First-principles data

[DFT (LDA)] orthorhombic Cs2PbGeI6 (Pmc21, No. 26): volume = 39.3 A^3/atom